First-principles data

ordered W$_{0.5}$Mo$_{0.5}$S$_{2}$, vanadium-on-molybdenum substitution in a sheet, 1 in 6
functional: HSE06 hybrid DFT
remark: doubtful: it includes the strain energy of another functional's geometry
energy of substitution: 0.4 eV

Y$_{5}$PtTe$_{4}$ (Fmmm, orthorhombic), lutetium-on-yttrium substitution (next to 6 Te), 1 in 15
functional: PET-OMat-S (machine-learned potential)
energy of substitution: 0.4 eV

LiAgGa$_{2}$Se$_{4}$ (I$\bar{4}$, tetragonal), tellurium-on-selenium substitution, 1 in 20
functional: MS-PBEl
remark: doubtful: it includes the strain energy of another functional's geometry
energy of substitution: 0.5 eV

chalcopyrite AgAlS2 (I-42d), Na substituting for Ag, 1 in 10
functional: r2SCAN meta-GGA
energy of substitution: -1.9 eV

Sc2Rh5AlB2 (P4/mbm), P substituting for B, 1 in 8
functional: DFT (PBEsol)
energy of substitution: -0.2 eV

Y$_{2}$IrRh$_{3}$Ge$_{4}$ (C222, orthorhombic), indium-on-germanium substitution (next to 1 Ge and 4 Rh), 1 in 12
functional: DFT (PBEsol)
energy of substitution: 1.4 eV

pentaniobium trisilicide (Nb$_{5}$Si$_{3}$) (Fmmm, orthorhombic), chromium-on-silicon substitution (9-fold site), 1 in 12
functional: SevenNet-0 (machine-learned potential)
energy of substitution: 2.0 eV

Ta3B4 (Immm), O substituting for B (9-fold site), 1 in 20
functional: SevenNet-l3i5 (machine-learned potential)
energy of substitution: 0.5 eV

Li$_{2}$MgCdBi$_{2}$ (P$\bar{4}$m2, tetragonal), silver-on-magnesium substitution, 1 in 4
functional: r2SCAN meta-GGA
energy of substitution: 1.3 eV

V$_{5}$MoFe$_{2}$ (I4/mmm, tetragonal), chromium-on-molybdenum substitution, 1 in 4
functional: PET-OMat-S (machine-learned potential)
energy of substitution: -0.2 eV

Pt$_{5}$SnSb (P4/mmm, tetragonal), lead-on-antimony substitution, 1 in 4
functional: TPSS
remark: doubtful: it includes the strain energy of another functional's geometry
energy of substitution: 1.0 eV

delafossite copper indium oxide, platinum-on-indium substitution, 1 in 7
functional: TPSS
remark: doubtful: it includes the strain energy of another functional's geometry
energy of substitution: 3.8 eV

hexagonal tricobalt nitride, antimony-on-cobalt substitution, 1 in 18
functional: DFT (PBEsol)
energy of substitution: 1.8 eV

HfCrRuAl (F$\bar{4}$3m, cubic), molybdenum-on-chromium substitution, 1 in 8
functional: r²SCAN+rVV10
energy of substitution: 1.0 eV

moncheite (platinum ditelluride), germanium-on-platinum substitution, 1 in 9
functional: HSE06 hybrid DFT
energy of substitution: 1.6 eV

H$_{2}$Cd$_{2}$SO$_{6}$ (C2/c, monoclinic), gallium-on-cadmium substitution, 1 in 8
functional: AM05
remark: doubtful: it includes the strain energy of another functional's geometry
energy of substitution: 0.6 eV

AgIn (P6/mmm), Au substituting for Ag, 1 in 18
functional: r²SCAN+SOC
remark: doubtful: it includes the strain energy of another functional's geometry
energy of substitution: -0.4 eV

YScPd (P31m, trigonal), tantalum-on-scandium substitution, 1 in 9
functional: MACE-MPA-0 (machine-learned potential)
energy of substitution: 1.3 eV

Sr$_{2}$AuCu (P2$_{1}$/m, monoclinic), lanthanum-on-strontium substitution (next to 3 Au and 4 Cu), 1 in 16
functional: r2SCAN meta-GGA
energy of substitution: 0.0 eV

CsLiHgSe$_{2}$ (I$\bar{4}$m2, tetragonal), cobalt-on-lithium substitution, 1 in 5
functional: SOGGA
remark: doubtful
energy of substitution: 3.5 eV

chalcopyrite zinc tin diphosphide (I$\bar{4}$2d, tetragonal), fluorine-on-phosphorus substitution, 1 in 16
functional: PET-MAD-S 1.6 (machine-learned potential)
energy of substitution: -2.1 eV

TaSn2 (P3212), Pb substituting for Sn, 1 in 18
functional: BEEF-vdW
remark: doubtful: it includes the strain energy of another functional's geometry
energy of substitution: 0.9 eV

Ba2Cd2Sb3 (C2/m), Zn substituting for Cd (site 1 of 2), 1 in 8
functional: HSE06 hybrid DFT
remark: doubtful: it includes the strain energy of another functional's geometry
energy of substitution: 0.2 eV

UOs$_{2}$Si$_{2}$ (Fmmm, orthorhombic), antimony-on-silicon substitution, 1 in 16
functional: r2SCAN meta-GGA
energy of substitution: 2.0 eV